Calculated properties

1. InAl5AsSb5 (P3m1), +1.5% biaxial strain in the (11-20) plane: HSE06 lattice constant a 4.396 Å, lattice constant c 21.63 Å, density 4.334 g/cm³, mean distance to the nearest neighbour 2.645 Å, shortest distance from As to its first shell of neighbours 2.482 Å, longest distance from As to its first shell of neighbours 2.689 Å
2. Al₂As₂InN (#44): HSE06 lattice constant a 3.871 Å, lattice constant b 11.35 Å, lattice constant c 5.362 Å, density 4.689 g/cm³, mean distance to the nearest neighbour 2.127 Å, shortest distance from N to its first shell of neighbours 1.869 Å
3. AsGa₃InNP₂ (#25): r2SCAN lattice constant a 3.830 Å, lattice constant b 7.592 Å, lattice constant c 5.361 Å, density 5.059 g/cm³, mean distance to the nearest neighbour 2.192 Å, shortest distance from Ga to its first shell of neighbours 1.975 Å
4. Mg3CdTeS3 (R3m), -0.5% uniaxial strain along [11-20]: r2SCAN lattice constant a 8.373 Å, lattice constant c 10.19 Å, density 3.305 g/cm³, mean distance to the nearest neighbour 2.521 Å, shortest distance from Mg to its first shell of neighbours 2.478 Å, longest distance from Mg to its first shell of neighbours 2.715 Å
5. BrHILa (#160), at 1.5 GPa: HSE06+D3 lattice constant a 4.107 Å, lattice constant c 21.61 Å, density 5.470 g/cm³, mean distance to the nearest neighbour 2.745 Å, shortest distance from La to its first shell of neighbours 2.372 Å, longest distance from La to its first shell of neighbours 2.372 Å
6. ordered Ge₀.₇₅Si₀.₂₅C (#187): r2SCAN+rVV10 lattice constant a 3.183 Å, lattice constant c 13.77 Å, density 4.041 g/cm³, mean distance to the nearest neighbour 1.838 Å
7. WGeSi (I4mm): PBEsol lattice constant a 3.255 Å, lattice constant c 8.009 Å, density 11.14 g/cm³, mean distance to the nearest neighbour 2.629 Å
8. In5P3AsSb (Cm), +0.75% biaxial strain in the (001) plane: r2SCAN lattice constant a 14.34 Å, lattice constant b 4.328 Å, lattice constant c 10.52 Å, density 5.083 g/cm³, mean distance to the nearest neighbour 2.602 Å, shortest distance from In to its first shell of neighbours 2.566 Å
9. SiO₂ (silicon(IV) oxide) (#72): r2SCAN lattice constant a 4.849 Å, lattice constant b 10.77 Å, lattice constant c 8.929 Å, density 2.568 g/cm³, mean distance to the nearest neighbour 1.609 Å, shortest distance from Si to its first shell of neighbours 1.607 Å; vs experiment: SiO2 (phase not stated): density = 2.6 g/cm³ (not fused silica)
10. GeNbTa (#69), +1% uniaxial strain along [001]: r2SCAN lattice constant a 5.255 Å, lattice constant b 8.739 Å, lattice constant c 8.861 Å, density 11.31 g/cm³, mean distance to the nearest neighbour 2.662 Å, shortest distance from Ta to its first shell of neighbours 2.671 Å
11. ordered Hf₀.₅Zr₀.₅O₂ (#31): PBEsol lattice constant a 3.306 Å, lattice constant b 5.539 Å, lattice constant c 6.463 Å, density 9.362 g/cm³, mean distance to the nearest neighbour 2.138 Å
12. TiB (Cmcm): r2SCAN lattice constant a 3.280 Å, lattice constant b 8.467 Å, lattice constant c 3.048 Å, density 4.604 g/cm³, mean distance to the nearest neighbour 2.085 Å, mean distance from B to its 2 nearest neighbours 1.819 Å; vs experiment: TiB (Pnma): density = 4.52 g/cm³
13. BeHg₃S₄ (#121): HSE06 lattice constant a 5.651 Å, lattice constant c 11.19 Å, density 6.870 g/cm³, mean distance to the nearest neighbour 2.289 Å
14. Mn₂RuTi₃ (#123): PBEsol lattice constant a 2.981 Å, lattice constant c 8.932 Å, density 7.417 g/cm³, mean distance to the nearest neighbour 2.570 Å, mean distance from Ru to its 8 nearest neighbours 2.619 Å
15. LaZrSi (P4/nmm): r2SCAN lattice constant a 4.320 Å, lattice constant c 8.081 Å, density 5.687 g/cm³, mean distance to the nearest neighbour 2.971 Å
16. FGaMoO₄ (#129), at 4 GPa: HSE06 lattice constant a 6.714 Å, lattice constant c 3.935 Å, density 4.656 g/cm³, mean distance to the nearest neighbour 1.795 Å, shortest distance from Mo to its first shell of neighbours 1.744 Å, longest distance from Mo to its first shell of neighbours 1.744 Å
17. CoLa₂Sn (#160), +0.8% biaxial strain in the (11-20) plane: r2SCAN lattice constant a 4.638 Å, lattice constant c 16.72 Å, density 7.340 g/cm³, mean distance to the nearest neighbour 2.887 Å, shortest distance from La to its first shell of neighbours 3.036 Å, longest distance from La to its first shell of neighbours 3.785 Å
18. AgCuK₂Te₂ (#187): r2SCAN lattice constant a 4.635 Å, lattice constant c 9.818 Å, density 4.589 g/cm³, mean distance to the nearest neighbour 2.992 Å
19. YAgSeS (P3m1): r2SCAN lattice constant a 4.104 Å, lattice constant c 20.40 Å, density 5.154 g/cm³, mean distance to the nearest neighbour 2.634 Å, shortest distance from Se to its first shell of neighbours 2.567 Å, longest distance from Se to its first shell of neighbours 2.902 Å
20. MoNi₅ (#65), at 4 GPa: r2SCAN lattice constant a 3.547 Å, lattice constant b 10.48 Å, lattice constant c 3.558 Å, density 9.777 g/cm³, mean distance to the nearest neighbour 2.470 Å, shortest distance from Mo to its first shell of neighbours 2.472 Å
21. CuNiSi₂Zr (#119): r2SCAN lattice constant a 3.739 Å, lattice constant c 9.913 Å, density 6.461 g/cm³, mean distance to the nearest neighbour 2.409 Å
22. C₆HfSi₂Ti₃ (#156), +1.5% biaxial strain in the (0001) plane: r2SCAN lattice constant a 3.335 Å, lattice constant c 16.01 Å, density 4.849 g/cm³, mean distance to the nearest neighbour 1.982 Å, shortest distance from Hf to its first shell of neighbours 2.103 Å, longest distance from Hf to its first shell of neighbours 2.206 Å
23. MgHgS2 (R3m), at 1 GPa: r2SCAN lattice constant a 4.086 Å, lattice constant c 19.84 Å, density 5.020 g/cm³, mean distance to the nearest neighbour 2.466 Å, shortest distance from Hg to its first shell of neighbours 2.542 Å, longest distance from Hg to its first shell of neighbours 2.549 Å
24. Au₃LiY₄ (#123), +1.2% biaxial strain in the (001) plane: r2SCAN lattice constant a 3.672 Å, lattice constant c 14.28 Å, density 8.221 g/cm³, mean distance to the nearest neighbour 3.091 Å, shortest distance from Li to its first shell of neighbours 3.256 Å, longest distance from Li to its first shell of neighbours 3.672 Å